BaThP2 (space group R-3m) was studied in HSE, where its magnetic moment equals 0.00 μB/atom. F₂O₃PY₃Zn (space group R3̄m, #166) was studied in r²SCAN, where its magnetic moment equals 0.00 μB/atom. GaKLa₂Se₅ (space group I4/mcm, #140) was studied in HSE, where its magnetic moment equals 0.00 μB/atom. CoEr₃I₃ (space group P2₁/m, #11) was studied in r2SCAN+rVV10 (remark: 4f moments left out), where its magnetic moment equals 0.00 μB/atom.